{"compound": "Pb₂Bi₂Po₂S₃", "space_group": "P3̄m1", "method": "r²SCAN+rVV10", "enthalpy of formation [eV per atom]": -0.45}
{"compound": "cadmoselite (cadmium(II) selenide)", "system": "silver interstitial defect", "method": "the study of a defect (r²SCAN, against HSE06's band edges)", "E_form (mid-gap Fermi level, growth conditions favoring the defect) [eV]": 0.57, "ΔE_f of the interstitial (E_F at mid-gap, μ of the pure element) [eV]": 0.57}
{"compound": "Ti4Ni4Si7", "space_group": "I4/mmm", "system": "(411) surface, no spin", "method": "DFT-r2SCAN", "WF [eV]": 4.72}
{"compound": "Ti₃GeC", "space_group": "Cmcm", "system": "(010) surface", "method": "DFT-r2SCAN", "surface energy σ [J/m²]": 2.06}
{"compound": "TlSn₂Te₃", "space_group": "P3̄m1", "method": "DFT-r2SCAN", "average surface energy of the equilibrium crystal shape [J/m²]": 0.21, "dominant facet family's share of the equilibrium crystal shape (ECS) area [%]": 52, "flatness of the equilibrium crystal shape": 1.144, "particle elongation (Gibbs–Wulff construction)": 1, "sphericity of the equilibrium crystal shape": 0.92, "E_f of a 5 nm nanoparticle [eV per atom]": -0.231}
{"compound": "MnFe₄", "space_group": "Fmmm", "system": "(015) surface", "method": "DFT-r2SCAN", "WF [eV]": 3.74}
{"compound": "double perovskite Ca₂CrTaO₆", "method": "r²SCAN+U", "shear modulus G [GPa]": 106, "tensile modulus [GPa]": 268}
{"compound": "K₁₆Bi₇AlCl₄₀", "space_group": "Cm", "method": "HSEsol", "calculated band gap including spin-orbit coupling [eV]": 3.56, "mass per unit volume [g/cm³]": 3.40, "formation energy with respect to competing phases [meV atom⁻¹]": 15}